DFT results

orthorhombic CaPtH4 (Immm) was studied in OFR2, where its energy of formation equals -0.52 eV per atom. tetragonal BSi2As (I-42d) was studied in SevenNet-0 (machine-learned potential), where its elastic constant C44 equals 30.05 GPa, its Poisson's ratio (Hill average) equals 0.359, its Vickers hardness (empirical estimate) equals 3.744 GPa, its longitudinal speed of sound in a polycrystal equals 5.729 km/s, its transverse speed of sound in a polycrystal equals 2.686 km/s and its elastic Debye temperature equals 349.1 K. trigonal ScTiN (P3m1) was studied in PET-OMAD-S (machine-learned potential), where its energy of formation equals -1.41 eV per atom. monoclinic InGaAl2N4 (C2/m) was studied in DFT (r2SCAN), where its shortest distance from Ga to its first shell of neighbours equals 2.150 Å and its longest distance from Ga to its first shell of neighbours equals 2.164 Å.